cyclo[C(CHCH)CHCHCHCH]* + * → cyclo[C(CHC)CHCHCHCH]* + H* over Rh(111)
functional: harmonic transition-state theory on RPBE//rev-vdW-DF2
log₁₀ of the forward rate constant kf (s⁻¹) at 200 °C: 8.0
log₁₀ of the forward rate constant kf (s⁻¹) at 300 °C: 9.0
log₁₀ of the forward rate constant kf (s⁻¹) at 400 °C: 9.6
lg(k_rev/s⁻¹) at 300 °C, site-normalised, unit coverages: 8.1

reaction MoCp2* + H* → Mo(Cp)* + CpH* on Si-terminated Mo3Si(110)
functional: harmonic transition-state theory on r²SCAN+rVV10//rev-vdW-DF2
remark: the same calculation in rev-vdW-DF2 missed its lab check on barriers; the saddle is only one stage's, and another may be higher; DFT didn't follow the whole path
log10 k_fwd (s⁻¹ per site, unit coverages) at 200 °C: 5.2
log10 k_fwd (s⁻¹ per site, unit coverages) at 300 °C: 6.7
log10 k_fwd (s⁻¹ per site, unit coverages) at 400 °C: 7.8
lg(k_rev/s⁻¹) at 300 °C, site-normalised, unit coverages: -5.2

reaction MoCp(CO)(NO)* → MoCp(NO)* + CO* on Mo(321)
functional: harmonic transition-state theory on rev-vdW-DF2
remark: this method missed its lab check on barriers; the barrier may be far too high, as the path may not begin at the reactant's lowest pose; only an estimate, as no saddle converged
log₁₀ of the forward rate constant kf (s⁻¹) at 200 °C: 7.0
log₁₀ of the forward rate constant kf (s⁻¹) at 300 °C: 7.9
log₁₀ of the forward rate constant kf (s⁻¹) at 400 °C: 8.6
lg(k_rev/s⁻¹) at 300 °C, site-normalised, unit coverages: 7.1

reaction Hacac* → acac* + H* on Ru/Si-terminated CsCl-type RuSi(110), Hacac: acetylacetone (enol), acac: acetylacetonate
functional: harmonic transition-state theory on RPBE//rev-vdW-DF2
remark: the reactant is unbound in this method, so this means little
log₁₀ of the forward rate constant kf (s⁻¹) at 200 °C: 10.5
log₁₀ of the forward rate constant kf (s⁻¹) at 300 °C: 11.2
log₁₀ of the forward rate constant kf (s⁻¹) at 400 °C: 11.8

reaction Ru(chd)(CO)3* + O* → Ru(chd)(CO)2* + CO2* on Ru(0001), chd: 1,3-cyclohexadiene
functional: harmonic transition-state theory on RPBE//rev-vdW-DF2
remark: only an estimate, as no saddle converged
log10 k_fwd (s⁻¹ per site, unit coverages) at 200 °C: -1.2
log10 k_fwd (s⁻¹ per site, unit coverages) at 300 °C: 1.6
log10 k_fwd (s⁻¹ per site, unit coverages) at 400 °C: 3.6
lg(k_rev/s⁻¹) at 300 °C, site-normalised, unit coverages: 7.2

the reaction TiF3* → TiF2* + F* on Al-terminated γ-TiAl(110)
functional: harmonic transition-state theory on optB88-vdW//rev-vdW-DF2
remark: the same calculation in rev-vdW-DF2 missed its lab check on barriers
log₁₀ of the forward rate constant kf (s⁻¹) at 200 °C: 5.6
log₁₀ of the forward rate constant kf (s⁻¹) at 300 °C: 6.9
log₁₀ of the forward rate constant kf (s⁻¹) at 400 °C: 7.8
lg(k_rev/s⁻¹) at 300 °C, site-normalised, unit coverages: 10.6

the reaction BHF* → BH* + F* on Ir(211)
functional: harmonic transition-state theory on rev-vdW-DF2
remark: this method missed its lab check on barriers
log₁₀ of the forward rate constant kf (s⁻¹) at 200 °C: 2.8
log₁₀ of the forward rate constant kf (s⁻¹) at 300 °C: 4.4
log₁₀ of the forward rate constant kf (s⁻¹) at 400 °C: 5.5
lg(k_rev/s⁻¹) at 300 °C, site-normalised, unit coverages: 3.5

the reaction BBB* → B2* + B* on Al-terminated Al3Ti(110)
functional: harmonic transition-state theory on RPBE//rev-vdW-DF2
remark: the surface itself rearranges; the saddle has no imaginary mode on a rigid slab
log₁₀ of the forward rate constant kf (s⁻¹) at 200 °C: -1.3
log₁₀ of the forward rate constant kf (s⁻¹) at 300 °C: 1.2
log₁₀ of the forward rate constant kf (s⁻¹) at 400 °C: 3.0
lg(k_rev/s⁻¹) at 300 °C, site-normalised, unit coverages: 7.8

surface reaction Ni(CO)2_ads → Ni(CO)_ads + CO_ads at the Al/Ni-terminated (110) surface of NiAl
functional: harmonic transition-state theory on optB88-vdW//rev-vdW-DF2
remark: the same calculation in rev-vdW-DF2 missed its lab check on barriers
log₁₀ of the forward rate constant kf (s⁻¹) at 200 °C: 7.5
log₁₀ of the forward rate constant kf (s⁻¹) at 300 °C: 8.4
log₁₀ of the forward rate constant kf (s⁻¹) at 400 °C: 9.1
lg(k_rev/s⁻¹) at 300 °C, site-normalised, unit coverages: 11.3

H transfer from adsorbed HCOOH to adsorbed acac, giving Hacac* + HCOO*, on Ni(111), Hacac: acetylacetone (enol), acac: acetylacetonate
functional: harmonic transition-state theory on rev-vdW-DF2
remark: this method missed its lab check on barriers
log10 k_fwd (s⁻¹ per site, unit coverages) at 200 °C: 12.7
log10 k_fwd (s⁻¹ per site, unit coverages) at 300 °C: 12.6
log10 k_fwd (s⁻¹ per site, unit coverages) at 400 °C: 12.5
lg(k_rev/s⁻¹) at 300 °C, site-normalised, unit coverages: 10.9

bond-breaking step that turns adsorbed CH2NH2 into adsorbed CH2NH plus hydrogen adatom on N/Ti-terminated TiN(100)
functional: harmonic transition-state theory on rev-vdW-DF2
remark: this method missed its lab check on barriers
log₁₀ of the forward rate constant kf (s⁻¹) at 200 °C: 0.5
log₁₀ of the forward rate constant kf (s⁻¹) at 300 °C: 2.5
log₁₀ of the forward rate constant kf (s⁻¹) at 400 °C: 4.0
lg(k_rev/s⁻¹) at 300 °C, site-normalised, unit coverages: 7.1

surface reaction Al(CH3)Cl_ads → AlCl_ads + CH3_ads at the Al/Rh-terminated (110) surface of RhAl
functional: harmonic transition-state theory on optB88-vdW//rev-vdW-DF2
remark: the same calculation in rev-vdW-DF2 missed its lab check on barriers
log₁₀ of the forward rate constant kf (s⁻¹) at 200 °C: 6.5
log₁₀ of the forward rate constant kf (s⁻¹) at 300 °C: 7.4
log₁₀ of the forward rate constant kf (s⁻¹) at 400 °C: 8.0
lg(k_rev/s⁻¹) at 300 °C, site-normalised, unit coverages: 9.3

SiCl2CH3* -> SiClCH3* + Cl* on PtSi(011) with Si termination, in the b < a < c setting
functional: harmonic transition-state theory on optB88-vdW//rev-vdW-DF2
remark: the same calculation in rev-vdW-DF2 missed its lab check on barriers
log₁₀ of the forward rate constant kf (s⁻¹) at 200 °C: 7.9
log₁₀ of the forward rate constant kf (s⁻¹) at 300 °C: 8.7
log₁₀ of the forward rate constant kf (s⁻¹) at 400 °C: 9.3
lg(k_rev/s⁻¹) at 300 °C, site-normalised, unit coverages: 7.1

reaction SiH4* + Cl* → SiH3* + HCl* on Mo/Si-terminated tetragonal MoSi2(110)
functional: harmonic transition-state theory on rev-vdW-DF2
remark: this method missed its lab check on barriers
log10 k_fwd (s⁻¹ per site, unit coverages) at 200 °C: 0.2
log10 k_fwd (s⁻¹ per site, unit coverages) at 300 °C: 2.4
log10 k_fwd (s⁻¹ per site, unit coverages) at 400 °C: 3.9
lg(k_rev/s⁻¹) at 300 °C, site-normalised, unit coverages: 12.7

dissociation of adsorbed WOCl into WCl* and O* on Si-terminated t-WSi2(112) (tetragonal)
functional: harmonic transition-state theory on r²SCAN+rVV10//rev-vdW-DF2
remark: the same calculation in rev-vdW-DF2 missed its lab check on barriers; a much lower path may exist
log₁₀ of the forward rate constant kf (s⁻¹) at 200 °C: -2.3
log₁₀ of the forward rate constant kf (s⁻¹) at 300 °C: 0.4
log₁₀ of the forward rate constant kf (s⁻¹) at 400 °C: 2.3

Al–H bond cleavage AlH* → Al* + H* on the Al/Co-terminated (110) face of CoAl
functional: harmonic transition-state theory on optB88-vdW//rev-vdW-DF2
remark: the same calculation in rev-vdW-DF2 missed its lab check on barriers
log₁₀ of the forward rate constant kf (s⁻¹) at 200 °C: 11.1
log₁₀ of the forward rate constant kf (s⁻¹) at 300 °C: 11.4
log₁₀ of the forward rate constant kf (s⁻¹) at 400 °C: 11.7
lg(k_rev/s⁻¹) at 300 °C, site-normalised, unit coverages: 10.1